| Compound | Symmetry | System | Functional | Density of states within about 0.4 eV of the Fermi level [states/eV per atom] |
|---|---|---|---|---|
| TiTe2 | Fd-3m | - | HSEsol | 0.266 |
| MnTi₇Ge₄ | C2/m, No. 12 | +1.6% biaxial strain parallel to (001) | DFT-LDA | 0.752 |